Simulation summary

## tetragonal Ta$_3$Nb$_2$Au (space group #123), (1 1 0) surface plane, 9.4-Å-thick slab
r2SCAN results
E$_{vac}$ − E$_F$: 4.6 eV

## orthorhombic Co$_2$Cu$_4$AgAl (space group #25)
MACE-MPA-0 (machine-learned potential) results
elastic Debye temperature θ$_D$: 321.7 K

## cubic HfCo$_4$Ag (space group #216), neutral nitrogen in an interstitial position, 24-atom host supercell
r2SCAN results
greatest distance moved by any host atom: 0.332 Å

## tetragonal Cd$_2$Hg$_2$ZnSe$_5$ (space group #119), (1 0 0) surface plane, 6.4-Å-thick slab
r2SCAN results
electron affinity: 4.3 eV